We ran r2SCAN on intermetallic Pd<sub>2</sub>NbAl in P4/mmm and found that its mass per unit volume is 9.15 g/cm^3, its energy above the convex hull of competing phases is 11 meV per atom, its E<sub>coh</sub> is 5.17 eV per atom and its density of states at the Fermi level is 0.58 per eV per atom. When h-yttrium indium oxide is calculated with r²SCAN, of the electrons alone, at long wavelengths, the birefringence δ is 0.028 and the refraction index is 2.013. When titanium molybdenum carbide (Ti<sub>3</sub>MoC<sub>3</sub>) in Cmcm is calculated with r2SCAN, the shear modulus G is 158 GPa and the E-modulus is 391 GPa. When sodium chromium fluoride (Na<sub>6</sub>CrF<sub>12</sub>) in P-1 is calculated with r2SCAN, the mass per unit volume is 2.69 g/cm^3, the energy above the convex hull of competing phases is 52 meV per atom and the E<sub>coh</sub> is 3.69 eV per atom. We ran r²SCAN+rVV10 on Sc2NiAs in Amm2 and found that its K<sub>0</sub> is 113 GPa. We ran HSE06 on scandium molybdate (Sc<sub>2</sub>Mo<sub>3</sub>O<sub>12</sub>) in Pbcn and found that its calculated minimum direct band gap is 5.30 eV, its mass per unit volume is 3.03 g/cm^3 and its energy above the convex hull of competing phases is -120 meV per atom. When S8 Sb3 Te2 in C2/m is calculated with r²SCAN+rVV10, the magnetization M is 0.0 Bohr magnetons per atom. When the (100) facet of sodium silver hafnium telluride (NaAg<sub>3</sub>HfTe<sub>4</sub>) in P-43m is calculated with r2SCAN (remark: may be polar), the specific surface energy is 0.7 J/m^2.